When the vacancy complexed with arsenic on a lattice site in diamond-cubic Ge (at the measured lattice, charge -2, spin 1/2, about Cs symmetry, nucleus: Ge with 4 Ge at 2.45 to 2.46 Å, 4.28 Å from the atom with the most spin, mean of 2 alike) is calculated with HSE06 (remark: probably depends on the cell's size; sensitive to the k-mesh; the isotropic part lacks core polarization), the isotropic ⁷³Ge hyperfine coupling a is -4.54 MHz and the axial ⁷³Ge hyperfine coupling b (A∥ = a + 2b) is -1.21 MHz.

We ran HSE06 on gold on the germanium site in rutile GeO₂ (charge -1, spin 1, about D2h symmetry, nucleus: Ge with 6 O at 1.82 to 1.94 Å, 2.92 Å from the atom with the most spin, mean of 2 alike) (remark: the isotropic part lacks core polarization) and found that its isotropic ⁷³Ge hyperfine coupling a is 4.59 MHz and its axial ⁷³Ge hyperfine coupling b (A∥ = a + 2b) is -0.08 MHz.